Computed values

Formula  Symmetry  Case  Functional  Result  observed
tetragonal CsO2  I4/mmm  -  PBEsol  density of states within about 0.4 eV of the Fermi level 1.439 states/eV per atom  -
Zr₈C₃N₂  C2/m  P substituting for C (site 2 of 2), 1 in 6  LDA  density of states within about 0.4 eV of the Fermi level 0.457 states/eV per atom  -
Sc₂NbSi₂  P4/mbm  Zr substituting for Sc, 1 in 12  LDA  density of states within about 0.4 eV of the Fermi level 0.814 states/eV per atom  -
ordered Ta₀.₅Nb₀.₅Mo₃  P4/mmm  -  LDA  density of states within about 0.4 eV of the Fermi level 0.535 states/eV per atom  -
Hf₄MoPd₃  P4/mmm  neutral Mo antisite on the Hf site (8-fold site), 32-atom cell  r2SCAN+SOC  density of states within about 0.4 eV of the Fermi level 0.797 states/eV per atom  -
CsTe₂O₆  Fd-3m  -  r2SCAN+D3(BJ)-ATM  density of states within about 0.4 eV of the Fermi level 0.056 states/eV per atom  -
Zr₄Zn₃Al  P4/mmm  neutral Zn vacancy (site 1 of 2), 32-atom cell  HSE06  density of states within about 0.4 eV of the Fermi level 0.578 states/eV per atom  -
MnPd₃  P6₃/mmc  -  HSE12s  density of states within about 0.4 eV of the Fermi level 0.465 states/eV per atom; spin polarisation near the Fermi level -51.52 %; largest spin moment on one atom 4.580 μB  MnPd3 (phase not stated): ordered moment 4 μB (for Mn, neutron diffraction)
Pd6Al5  C2/m  -  PBEsol  density of states within about 0.4 eV of the Fermi level 0.388 states/eV per atom  -
SrAg₆As₂  P4/mmm  -  PBEsol  density of states within about 0.4 eV of the Fermi level 0.316 states/eV per atom  -
Ca₆RhPt  P-31c  neutral Pt antisite on the Rh site, 32-atom cell  r2SCAN  density of states within about 0.4 eV of the Fermi level 0.548 states/eV per atom  -
Hf₄ZnInC₂  P-6m2  neutral Hf vacancy (site 2 of 2), 32-atom cell  AM05  density of states within about 0.4 eV of the Fermi level 0.461 states/eV per atom  -